At the DFT-HSE06 level, C_Ga near the Al2O3/GaN(0001) interface (depth 5.9 Å in the GaN, Ga-polar (0001) face against Al2O3, interface 1) (remark: one site in one model; shallow levels aren't counted) shows a stable charge with the Fermi level at the VBM of GaN of 2 e and a stable charge with the Fermi level at the CBM of GaN of 1 e. At the DFT-HSE06 level, H_i near the Al2SiO5/GaN(0001) interface (1.8 Å into amorphous Al2SiO5 from interface 1, Ga face (0001) of GaN against Al2SiO5, bonded to 1 O at charge +1 and to 1 Si at charge -1) (remark: one site in one model; shallow levels aren't counted; includes a wider rearrangement of the stack; its depth differs with its charge) shows a stable charge with the Fermi level at the VBM of GaN of 1 e and a stable charge with the Fermi level at the CBM of GaN of -1 e. At the HISS level, a Ga dangling bond with N_3 back-bonding and an added H, near the Si3N4/GaN interface on the polar faces (depth 0.6 Å in the GaN, Ga-polar (0001) face against Si3N4, interface 1) (remark: one site in one model; shallow levels aren't counted; a lower structure may be missing; the passivant doesn't stay bonded at the defect; a form with H as a separate proton is probably lower; the defect moves or rebonds away from this site) shows a stable charge with the Fermi level at the VBM of GaN of 0.00 e and a stable charge with the Fermi level at the CBM of GaN of -2 e. According to DFT-r2SCAN, N at the O site near the SiO2-on-GaN polar-face interfaces (N-face (000-1) GaN/a-SiO2 interface 2, site 6.0 Å into the SiO2, bonded to 2 Si) (remark: one site in one model; shallow levels aren't counted; includes a wider rearrangement of the stack; a more oxidized form may be more stable) has a stable charge with the Fermi level at the VBM of GaN of 3 e and a stable charge with the Fermi level at the CBM of GaN of -1 e.